γ-TiCu, +3% equibiaxial strain in (110), other strain components zero / SevenNet-l3i5 (machine-learned potential) (remark: without LO-TO splitting) / ω<sub>max</sub>(Γ) 262 1/cm
Mg<sub>2</sub>La<sub>2</sub>Sb<sub>2</sub>N (space group No. 139) / PET-OMAD-S (machine-learned potential) / compression modulus 64 GPa